First-principles data

Task: estimate the DFT-r2SCAN result for a substitutional Cl impurity at the Te site (site 1 of 4) in monoclinic Cd₅Hg₃Se₄Te₄ [Pm, no. 6] (sublattice concentration 1/8).
Answer: calculated energy gap between occupied and unoccupied states 0.000 eV

Task: estimate the PBEsol+U result for the (010) surface of AgCoF4 [Cmmm] (14.5 Å film) (remark: not the ground state).
Answer: ionization energy 7.17 eV

Task: estimate the DFT-HSE06 result for the (100) surface of monoclinic Sr₃Mg₂Zn₇ [C2/m, no. 12] (14.0 Å slab).
Answer: WF 3.02 eV

Task: estimate the DFT-PBEsol result for orthorhombic PtGeTe [Pca2₁, no. 29].
Answer: frequency of the lowest Γ-point optical mode (negative values denote imaginary frequencies) 84.49 cm^-1

Q: What does DFT-r2SCAN give for the (100) surface of tetragonal SrPd₂Au₄ [I4/mmm, no. 139] (10.4 Å slab)?
A: The surface energy σ is 1.04 J/m^2.

Q: What does DFT-r2SCAN give for a substitutional Ag impurity at the Pd site (4-fold site) in orthorhombic Sc₂IrPd₃Si₄ [C222, no. 21] (sublattice concentration 1/9)?
A: The cell parameter a is 5.528 Å, the cell parameter along the b axis is 5.523 Å, the lattice constant c is 10.49 Å, the mean dopant-site bond length (CN = 4) is 2.489 Å and the relative change in volume per atom is 0.602 %.

Q: What does PET-OMat-S (machine-learned potential) give for rhombohedral La₆IrCo [R3̄, no. 148]?
A: The mean atomic volume is 34.2 Å³/atom.

Task: estimate the DFT-r2SCAN result for hexagonal Ti₅CuSb₃ [P6₃/mcm, no. 193].
Answer: density of states within about 0.4 eV of the Fermi energy 0.675 states/eV per atom

Q: What does r2SCAN+rVV10 give for the (001) surface of orthorhombic FeRh₂Al₈ [Immm, no. 71] (5.3 Å slab) (remark: not the ground state)?
A: The calculated bandgap is 0.00 eV.

Task: estimate the AM05 result for Ba8Mg [I4/mmm].
Answer: density of states within about 0.4 eV of the Fermi energy 1.137 states/eV per atom

Task: estimate the DFT-r2SCAN result for the (010) surface of monoclinic ScInAl₂N₄ [C2/m, no. 12] (6.1 Å slab).
Answer: ionization energy 4.38 eV

Task: estimate the DFT-PBEsol result for a substitutional Ge impurity at the I site (site 2 of 4) in triclinic NaAuI₄O₁₂ [P1, no. 1] (sublattice concentration 1/8).
Answer: net spin magnetisation per cell 1 μB and largest local magnetic moment (spin contribution) 0.195 μB

Q: What does WC give for rhombohedral MgNi₄O₈ [R3̄m, no. 166] (remark: not the ground state)?
A: The largest local magnetic moment (spin contribution) is 1.544 μB.

Task: estimate the DFT-PBEsol result for orthorhombic Cu₂HgSnSe₂S₂ [Fmm2, no. 42].
Answer: formation energy referenced to the I4̄2m phases of Cu₂HgSnSe₄ and Cu₂HgSnS₄ 5.611 meV per atom

Task: estimate the HSEsol result for the (110) surface of tetragonal Fe₃Pd₅ [P4/mmm, no. 123] (7.6 Å slab).
Answer: magnetization M 1.49 μB/atom

Q: What does DFT-r2SCAN give for neutral Sr on the Pt site (4-fold site) in tetragonal Sr₂Pt₃PdSi₄ [P4̄m2, no. 115] (cell size N_atoms = 30)?
A: The average nearest-neighbor outward relaxation at the defect site is 0.370 Å and the maximum atomic displacement in the host lattice is 0.370 Å.

Task: estimate the DFT-PBEsol result for Ni substituting for In in YInO3 [P63cm] (1 in 6).
Answer: net spin magnetisation per cell 1 μB and largest local magnetic moment (spin contribution) 0.761 μB

Task: estimate the AM05 result for rhombohedral Co₃Cu [R3̄m, no. 166] (remark: doubtful: it includes the strain energy of another functional's geometry).
Answer: formation enthalpy 0.08 eV/atom

Q: What does DFT-PBEsol give for the (110) surface of MgVCo2 [P4/mmm] (4.0 Å film)?
A: The surface energy σ is 1.96 J/m^2.

Task: estimate the SG4 result for a neutral vacancy on the Pt sublattice (site 1 of 5) in tetragonal TaVPt₁₄ [P4/mmm, no. 123] (32-site supercell, all Δμ = 0 relative to the elemental phases).
Answer: formation energy E_f 1.19 eV

Task: estimate the r2SCAN0 result for monoclinic GaAl₇N₇As [Pm, no. 6].
Answer: calculated energy gap between occupied and unoccupied states 1.637 eV

Task: estimate the DFT-HSE06 result for the (010) surface of BiGaSe3 [P21/m] (11.7 Å film) (remark: doubtful: the cells may differ in a second way, such as a distortion that only some of them made, so their differences needn't come from the stated change).
Answer: electron affinity 4.02 eV

Task: estimate the MS1 result for hexagonal YAuSi [P6̄m2, no. 187].
Answer: density of states within about 0.2 eV of the Fermi energy 0.485 states/eV per atom and ⟨vF⟩ 5.522 10⁵ m/s

Q: What does DFT-r2SCAN give for triclinic Zr₅V₂C₂N₅ [P1, no. 1]?
A: The density of states within about 0.4 eV of the Fermi energy is 0.367 states/eV per atom.